First-principles data

When trigonal CTa2 (P-3m1, no. 164) is calculated with DFT-r2SCAN, the mean net atomic charge of C from Bader (QTAIM) analysis is -2.00 e.